{"formula": "gallium monosulfide", "sg": "No. 194", "case": "starting from the wurtzite structure", "xc": "LDA", "remark": "doubtful: it includes the strain energy of another functional's geometry", "energy relative to the P63/mmc structure [meV/atom]": 289.6}
{"formula": "wurtzite aluminium nitride", "xc": "LDA", "remark": "doubtful: it includes the strain energy of another functional's geometry", "energy relative to the P63/mmc structure [meV/atom]": -90.59}
{"formula": "3R graphite (carbon)", "case": "R3̄m starting geometry (form 2)", "xc": "PET-OMat-S (machine-learned potential)", "remark": "doubtful: it includes the strain energy of another functional's geometry", "energy relative to the P63/mmc structure [meV/atom]": -1.13}
{"formula": "BN", "sg": "F-43m", "xc": "LDA", "energy relative to the P63/mmc structure [meV/atom]": -66.19}